Formula & Case & Method & Remark & Result \\
\hline
non-crystalline Si$_{3}$N$_{4}$ with 4.3 surface NH$_{2}$ and 4.3 surface NH per square nanometer & reaction C8H18O3P* + H* → C8H18 + HO3P* at a full inhibitor layer of octylphosphonic acid (bound by OctPO3H2 + NH2* → PC8H18O3* + NH3; 4.3 per nm²), cell footprint 1.16 nm² & r2SCAN+rVV10 & one patch of a glass that a learned potential made; the slab has a lower form & partial charge of the reacting N atom at the transition state from Bader analysis -1.98 e; partial charge of the reacting H atom at the transition state from Bader analysis 0.33 e; partial charge of the reacting C atom at the transition state from Bader analysis -0.55 e; partial charge of the reacting P atom at the transition state from Bader analysis 3.53 e \\
Cu(111) (clean surface) & reaction Ru(PhEt)(Et-chd) → Ru(PhEt)* + Et-chd* (Ru(PhEt)(Et-chd) = (1-ethyl-1,4-cyclohexadiene)(ethylbenzene)ruthenium) at a full inhibitor layer of butanethiol (bound by BuSH → C4H9S* + ½ H2; 6.1 per nm²), less one molecule per cell,, cell footprint 1.48 nm² & r2SCAN+rVV10 & not checked against measurements; a surface atom is drawn up, over an unknown barrier; from a constrained structure, not a true saddle; its electronic state is in doubt; the inhibitors move aside, over an unknown barrier & E$_{TS}$ relative to the separated reactants 3.83 eV; activation barrier from the adsorbed state 4.51 eV; transition-state energy difference between the inhibited and uninhibited surfaces (inhibited − uninhibited, each at its best site) 4.11 eV \\
bare TiN(100) & reaction [C5H7O2]* + Mo(cht)(CO)3 → [C5H7O2]Mo(cht)(CO)2* + CO (Mo(cht)(CO)3 = tricarbonyl(cycloheptatriene)molybdenum) at a full inhibitor layer of acetylacetone (enol) (bound by Hacac → C5H7O2* + ½ H2; 3.4 per nm²), less one molecule per cell,, 1.78 nm² cell & r2SCAN+rVV10 & a spectator ligand has slipped on or left its metal & partial charge of the reacting O atom at the transition state from Bader analysis -1.23 e; partial charge of the reacting Mo atom at the transition state from Bader analysis 1.45 e; partial charge of the reacting C atom at the transition state from Bader analysis 0.95 e \\
OH-terminated a-MoO$_{3}$ (4.1 OH/nm²) as a model for molybdenum native oxide & reaction C4H12NOSi* + H2O → C4H13NOSi + OH* at a full inhibitor layer of bis(dimethylamino)dimethylsilane (bound by SiMe2(NMe2)2 + H* → SiC4H12N* + C2H7N; 2.0 per nm²), 1.46 nm² slab cell, gas phase at 10 Pa & transition-state theory on HSE06-D3(BJ)//r2SCAN+rVV10 & r2SCAN+rVV10 missed its lab check on layers' densities and losses; from a constrained structure, not a true saddle; one patch of a glass that a learned potential made; with estimated vibrations & base-10 logarithm of the unimolecular rate constant from the adsorbed state in s⁻¹ at 250 °C -2.5 \\
amorphous HfO$_{2}$ with 6.7×10¹⁴ OH/cm² & trichloro(cyclopentadienyl)hafnium adsorbed on a full inhibitor layer of butanethiol (bound by BuSH + OH* → C4H9S* + H2O; 3.3 per nm²), less one molecule per cell,, cell footprint 1.19 nm² & rev-vdW-DF2//r2SCAN+rVV10 & not checked against measurements; one patch of a glass that a learned potential made & ΔE$_{ads}$ for the molecularly adsorbed state (negative = stable) -1.29 eV \\
amorphous Ta2O5 with 4.7 OH per nm², carrying the product of O-H* + Ru(acac)2(CO)2 → O-Ru(acac)(CO)2* + Hacac & reaction Ru(acac)(CO)2* + H2 → RuH(CO)2* + Hacac, 1.27 nm² cell, gas at 10 Pa & transition-state theory on r2SCAN+rVV10 & not checked against measurements; one patch of a glass that a learned potential made; the precursor's own reaction is doubtful; the reference surface relaxed to a lower form; the slab has a lower form & E$_{a}$ for desorption of the gaseous product (Arrhenius, 250 °C) 0.65 eV; log₁₀ of the Arrhenius prefactor for desorption of the gaseous reaction product, in s⁻¹, at 250 °C 18.0; log10 of the first-order rate constant for desorption of the gaseous product in s⁻¹ at 250 °C 11.8 \\
bare W(110) & reaction Hf(NMe2)4 → Hf(NMe2)3* + NMe2* (Hf(NMe2)4 = tetrakis(dimethylamido)hafnium) at a full inhibitor layer of benzoic acid (bound by PhCOOH → C7H5O2* + ½ H2; 2.0 per nm²), 1.48 nm² cell, gas at 10 Pa & transition-state theory on rev-vdW-DF2//r2SCAN+rVV10 & not checked against measurements; the inhibitors move aside, over an unknown barrier; with estimated vibrations & base-10 logarithm of the unimolecular rate constant from the adsorbed state in s⁻¹ at 250 °C -13.6 \\
Ru(0001) (clean surface) & reaction Ru(EtCp)2 → C14H17Ru* + H* (by C-H scission; Ru(EtCp)2 = bis(ethylcyclopentadienyl)ruthenium) at a full inhibitor layer of (diethylamino)trimethylsilane (bound by SiMe3(NEt2) → SiC7H18N* + ½ H2; 1.9 per nm²), 1.57 nm² slab cell, gas phase at 10 Pa & transition-state theory on optB88-vdW//r2SCAN+rVV10 & not checked against measurements; assumes that the H is carried off; the inhibitors move aside, over an unknown barrier; with estimated vibrations & log10 of the net rate per site in s⁻¹ at 150 °C, ignoring competing reactions -4.4; log10 of the net rate per site in s⁻¹ at 250 °C, ignoring competing reactions -3.9; log10 of the net rate per site in s⁻¹ at 350 °C, ignoring competing reactions -3.5 \\